Simulation summary

With r²SCAN, we obtain for Sc5Ta2C6F2 [R-3m, no. 166] a volume of 12.2 Å³/atom.

Calculations on Hf6O11(CO3) [P-1, no. 2] with HSE06 yield a theoretical least direct gap of 5.91 eV.

With r²SCAN, we obtain for TaNbC2 (10-12) [P6_3/mmc, no. 194] a work function of 4.64 eV.

With r²SCAN, we obtain for Sr4HfIr2TaO12 (-112) [P-1, no. 2] a surface energy of 1.52 J/m2.

Calculations on CsCdAs [P4/nmm, no. 129] with r2SCAN+rVV10 yield a density of 5.75 g/cm³, an energy above competing phases of -88 meV/atom and a cohesive energy of 2.29 eV/atom.

With r2SCAN+U, we obtain for MgTiVO4 (110) [P4_122, no. 91] (remark: may be polar) a surface energy of 1.50 J/m2.

With r²SCAN, we obtain for the (001) surface of KYPt2 [Pmmn] a surface energy of 0.11 J/m2.

With r²SCAN, we obtain for Ti4Pd20AgAu11In4 (001) [P2/m, no. 10] an adsorption energy of O by r2SCAN of 2.57 eV, an adsorption energy of OOH by r2SCAN of 4.42 eV and an adsorption energy of O less that of OOH by r2SCAN of -1.85 eV.